compound  symmetry  functional  average volume per atom [Å^3/atom]
Na<sub>2</sub>CaUS<sub>4</sub>  I-4m2  DFT-r2SCAN  23
Ca<sub>3</sub>LaTl<sub>4</sub>  R-3m  DFT-r2SCAN  30